Simulation summary

silicon (Si) (Fd-3m), 30° Shockley partials, Burgers vector 1/6⟨112⟩, line along ⟨110⟩, glide plane (111), core structure: glide set, with its core atoms paired along the line, dipole array with cores 18 Å apart; r²SCAN (remark: not checked against measurements); minimum bond angle at the core: 90 deg; largest bond angle in the core: 126 deg; lowest Voronoi volume change per atom with respect to the bulk, dislocation core: -5.0 %; upper limit of the per-atom Voronoi volume change with respect to the perfect crystal, core region: 8.3 %
zinc sulfide (ZnS) (F-43m), interstitial Frank partial, Burgers vector b = 1/3⟨111⟩, dislocation line ∥ ⟨110⟩, stacking fault plane (111), most stable core found, periodic dipole array, core–core distance 19 Å; r²SCAN (remark: not checked against measurements); lower end of the bond-angle range at the S core: 88 deg; maximum bond angle at the S core: 128 deg; (ΔV/V_bulk)_min of the atomic Voronoi cells at the S core: -9.9 %; maximum change in atomic Voronoi volume relative to bulk at the S core: 9.3 %
boron arsenide (BAs) (F-43m), interstitial Frank partial, Burgers vector b = 1/3⟨111⟩, dislocation line ∥ ⟨110⟩, stacking fault plane (111), most stable core found, periodic dipole array, core–core distance 17 Å; r²SCAN (remark: not checked against measurements; the cell has little or no gap, so it may not be converged); lower end of the bond-angle range at the As core: 81 deg; maximum bond angle at the As core: 141 deg
aluminum phosphide (AlP) (F-43m), vacancy-type Frank partial dislocation, Burgers vector b = 1/3⟨111⟩, dislocation line ∥ ⟨110⟩, stacking fault plane (111), most stable core found, periodic dipole array, core–core distance 19 Å; r²SCAN (remark: not checked against measurements); lower end of the bond-angle range at the Al core: 82 deg; maximum bond angle at the Al core: 140 deg; (ΔV/V_bulk)_min of the atomic Voronoi cells at the Al core: -7.9 %; maximum change in atomic Voronoi volume relative to bulk at the Al core: 11.5 %
cadmium telluride (CdTe) (F-43m), vacancy-type Frank partial dislocation, Burgers vector b = 1/3⟨111⟩, dislocation line ∥ ⟨110⟩, stacking fault plane (111), most stable core found, periodic dipole array, core–core distance 22 Å; r²SCAN (remark: not checked against measurements); lower end of the bond-angle range at the Cd core: 60 deg; maximum bond angle at the Cd core: 146 deg; (ΔV/V_bulk)_min of the atomic Voronoi cells at the Cd core: -10.4 %; maximum change in atomic Voronoi volume relative to bulk at the Cd core: 19.9 %
silicon carbide (SiC) (F-43m), vacancy-type Frank partial dislocation, Burgers vector b = 1/3⟨111⟩, dislocation line ∥ ⟨110⟩, stacking fault plane (111), most stable core found, periodic dipole array, core–core distance 13 Å; r²SCAN (remark: not checked against measurements; the cell has little or no gap, so it may not be converged); lower end of the bond-angle range at the C core: 92 deg; maximum bond angle at the C core: 148 deg
germanium (Ge) (Fd-3m), full screw dislocation, slip vector 1/2⟨110⟩, dislocation line ∥ ⟨110⟩, minimum-energy core of those found, 20 Å between the two cores of the dipole; r²SCAN (remark: not checked against measurements; the cell has little or no gap, so it may not be converged); minimum bond angle at the core: 88 deg; largest bond angle in the core: 127 deg
indium arsenide (InAs) (F-43m), full screw dislocation, Burgers vector 1/2⟨110⟩, line along ⟨110⟩, core structure: shuffle set, in the middle of a six-membered ring, dipole array with cores 21 Å apart; r²SCAN (remark: not checked against measurements; the cell has little or no gap, so it may not be converged); minimum bond angle at the core: 89 deg; largest bond angle in the core: 133 deg
AlN (P63mc), perfect basal screw dislocation, Burgers vector 1/3⟨11-20⟩, line along ⟨11-20⟩, core structure: shuffle set, in the middle of a six-membered ring, dipole array with cores 15 Å apart; r²SCAN (remark: not checked against measurements); minimum bond angle at the core: 91 deg; largest bond angle in the core: 133 deg; lowest Voronoi volume change per atom with respect to the bulk, dislocation core: -1.5 %; upper limit of the per-atom Voronoi volume change with respect to the perfect crystal, core region: 4.6 %
boron phosphide (BP) (F-43m), interstitial Frank partial, Burgers vector 1/3⟨111⟩, line along ⟨110⟩, fault plane (111), core structure: 5/7 ring, with every atom fourfold, dipole array with cores 16 Å apart; r²SCAN (remark: not checked against measurements; the cell has little or no gap, so it may not be converged); lower end of the bond-angle range at the P core: 83 deg; maximum bond angle at the P core: 141 deg
gallium antimonide (GaSb) (F-43m), vacancy-type Frank partial dislocation, Burgers vector b = 1/3⟨111⟩, dislocation line ∥ ⟨110⟩, stacking fault plane (111), most stable core found, periodic dipole array, core–core distance 18 Å; r²SCAN (remark: not checked against measurements); lower end of the bond-angle range at the Sb core: 73 deg; maximum bond angle at the Sb core: 149 deg; (ΔV/V_bulk)_min of the atomic Voronoi cells at the Sb core: -5.6 %; maximum change in atomic Voronoi volume relative to bulk at the Sb core: 16.4 %